First-principles data

Q: What does B3LYP give for Sn$_2$GeSi (space group P-4m2, no. 115) (+3% axial strain in the [001] direction)?
A: The theoretical band gap is 0.82 eV.

Task: estimate the WC result for HgAl2S4 (space group I-4).
Answer: theoretical band gap 2.12 eV

Q: What does GW (G0W0@PBE) give for cubic SrF$_2$ (space group Fm-3m, no. 225) (P = 6 GPa)?
A: The theoretical band gap is 10.58 eV.

Q: What does DFT-HSE06 give for B$_3$N$_2$As (space group I-4m2, no. 119) (-1.6% isotropic strain within the (001) plane)?
A: The theoretical band gap is 1.20 eV.

Task: estimate the GW (G0W0@PBE) result for sodium magnesium arsenide (NaMgAs) (space group P4/nmm, no. 129) (-2% isotropic strain within the (001) plane).
Answer: theoretical band gap 1.94 eV

Task: estimate the HSE06@PBE result for B4 MgSe.
Answer: theoretical band gap 3.56 eV
Experimentally, MgSe (zincblende, F-43m) has a band gap of 4.0 eV.

Q: What does WC give for SiC (space group P3m1)?
A: The theoretical band gap is 0.48 eV.
Measurements on SiC (6H) find a band gap of 3.0 eV (approximate value).

Task: estimate the GW (G0W0@PBEsol) result for c-BN (P = 12 GPa).
Answer: theoretical band gap 6.10 eV
In experiments on BN (zincblende, F-43m) at ambient pressure, the band gap is 6.2 eV (298 K).

Task: estimate the PBE0 result for GeSi3 (space group P-4m2).
Answer: theoretical band gap 1.75 eV

Task: estimate the DFT-PBE result for niobium zirconium titanium nitride (NbZrTi$_2$N$_4$) (space group P4/mmm, no. 123) (keeping the HfZrTi$_2$N$_4$ lattice).
Answer: theoretical band gap 0.00 eV

Q: What does DFT-PBEsol give for cadmium arsenide (CdAs$_2$) (space group I4$_1$22, no. 98) (-0.8% isotropic strain within the (001) plane)?
A: The theoretical band gap is 0.16 eV.
In the lab, unstrained CdAs2 (tetragonal, I4122) shows a band gap of 1.0 eV.

Q: What does DFT-PBEsol give for intermetallic NiMo (space group Pm-3m, no. 221) (keeping the WMo lattice)?
A: The theoretical band gap is 0.00 eV.